r²SCAN shifted to the HSE06 gap predicts that NaInP2S7 (space group C2) has a threshold energy for direct absorption of 1 per micrometer of 3.28 eV, a computed excess of the optical onset over the energy gap of 0.28 eV, a threshold energy for direct absorption of 10 per micrometer of 3.50 eV, an α_dir(589 nm) of 0.00 per μm and an ideal solar cell efficiency for a 0.5 μm thick absorber with direct absorption only of 2.8 %.
r²SCAN+U gives Rb₂CuHgF₆ (space group I4/mmm) a shortest Cu–F distance of 1.92 Å, a shortest Hg–F distance of 2.12 Å and a shortest Rb–F distance of 3.04 Å.
r2SCAN gives La4ScMg3 (space group P4/mmm) a second-order elastic constant C11 of 49.5 GPa, a second-order elastic constant C12 of 26.7 GPa, a second-order elastic constant C13 of 29.0 GPa, a second-order elastic constant C33 of 44.5 GPa, a second-order elastic constant C44 of 34.0 GPa and a second-order elastic constant C66 of 37.3 GPa.
HSE06 gives CsFeMo₂O₈ (space group P-3m1) a size of the largest magnetic moment inside any iron atomic sphere of 4.09 μ_B.
r²SCAN+rVV10 predicts that Nb₂NiS₆ (space group C2/m) has an average Bader volume of Ni of 12.0 Å^3, an average Bader volume of Nb of 11.7 Å^3 and an average Bader volume of S of 22.6 Å^3.
r2SCAN predicts that Pd₅AuTe (space group P4/mmm) has an absorption cross section per unit volume of a small sphere in water from 400 to 700 nm of 18 μm²/μm³ and an absorption cross section per unit volume of a small sphere in water from 700 to 1350 nm of 4.8 μm²/μm³.
r²SCAN+rVV10 predicts that Y₃Ag₄InS₈ (space group R-3m) has an average net Bader charge per Ag atom of 0.50 e, an average net Bader charge per Y atom of 2.02 e, an average net Bader charge per In atom of 1.40 e and an average net Bader charge per S atom of -1.19 e.
r²SCAN+rVV10 predicts that La₅PtSb₂ (space group Pbam) has an electronic DOS at the Fermi energy of 0.70 per eV per atom.